DFT results

amorphous Ca$_{0.9}$Hf$_{0.1}$O$_{1.1}$/4H-SiC stack; r2SCAN (remark: a learned potential made the glass); dielectric layer mass density: 3.602 g/cm³; ε$_{∞}$ of the gate dielectric: 3.366
Ga1 Pt2 Y1 (P6$_{3}$/mmc); r2SCAN; principal component of the electric field gradient at the platinum site: -7.61 ×10²¹ V/m²; EFG asymmetry parameter η at the Pt site: 0.00
Bi3InTe6 (R3m), electrons; HSE06 + spin-orbit coupling; thermopower S with 1e+18 carriers/cm³ at 900 K: -57 uV/K
LiHgPS4 (I-4); r2SCAN; S c-axis RMS displacement at 298 K: 0.158 Å; root mean square atomic displacement (S, ⊥ c, 298 K): 0.136 Å